| Crystal | Symmetry | Case | Theory | Result |
|---|---|---|---|---|
| LiGe | I4₁/amd | - | r2SCAN, from the optical spectrum | plasma energy of the free electrons 4.87 eV |
| Ni₃Pt | P6₃/mmc | - | DFT-PBEsol | phonon-limited resistivity at 300 K along the best direction 3.68 μΩ cm; mean spin polarisation of a current that phonons alone scatter 88 %; size of the mean spin polarisation of a current that phonons alone scatter 88 %; largest spin polarisation along any direction of a current that phonons alone scatter 91 % |
| Co4PtGa5 | P4/m | (100) surface | DFT-r2SCAN | surface energy 1.61 J/m2 |
| Fe₃O₅ | Cmcm | - | DFT-r2SCAN | formation energy -1.54 eV/atom |
| DyCuAu | I4mm | - | DFT-PBEsol | formation energy -0.54 eV/atom |
| ordered BeSe₀.₅S₀.₅(110) slab | I-42d | - | r2SCAN+rVV10 | surface energy 0.78 J/m2 |
| SrCu₂Si₂ | I4/mmm | - | DFT-r2SCAN | shear modulus 62 GPa; Young's modulus 152 GPa |
| Cs₂ZnSiTe₄ | C2/c | temperature: 300 | Boltzmann equation in PET-MAD, on a structure that the potential relaxed and DFT didn't | share of the lattice thermal conductivity that is tunnelling between modes at 300 K by the Boltzmann equation in a learned potential 30.04 %; share of the heat-carrying phonons' scattering that is by four-phonon collisions at 300 K by the Boltzmann equation in a learned potential 9.7 %; free path beyond which half of the heat is carried at 300 K by the Boltzmann equation in a learned potential 18.6 nm; lattice thermal conductivity along a at 300 K by the Boltzmann equation in a learned potential 0.41 W/(m K); lattice thermal conductivity along b at 300 K by the Boltzmann equation in a learned potential 0.40 W/(m K); lattice thermal conductivity along c at 300 K by the Boltzmann equation in a learned potential 0.25 W/(m K) |
| Pt₃SeS₂ | P4₂/mmc | - | DFT-HSE06 | calculated least direct gap 1.53 eV |
| TlAg₂Ga₃Al₄S₁₂ | P2₁ | - | DFT-HSE06 | calculated band gap 3.60 eV |
| LuBN₂ | P2₁ | - | DFT-r2SCAN | magnetic moment 0.00 μB/atom |
| PrRu4B4 | P42/n | (130) surface | DFT-r2SCAN | work function 4.49 eV |